| formula | symmetry | functional | lowest optical phonon at the zone centre (negative if imaginary) [cm⁻¹] |
|---|---|---|---|
| tetragonal Co1 Ni3 | #129 | EAM (force field) | 83.26 |